DFT results

## amorphous mixed oxide of indium, gallium and zinc in the atomic proportions 3:1:1, In atom (bonded to 6 O at 2.10 to 2.36 Å), sample 4, generated by quenching, no defect introduced
HSE06 on r2SCAN geometries results
remark: such values missed their lab check, which had only other elements; a learned potential made the glass
C_Q(¹¹⁵In): -214 MHz